Calculated properties

We ran rSCAN on HfFe2Pd9 in P-3m1, #164 (remark: not the ground state; doubtful: it includes the strain energy of another functional's geometry) and found that its energy relative to the composition-weighted average of FePd3 and HfPd3 in their Pm-3m forms is 9.060 meV per atom.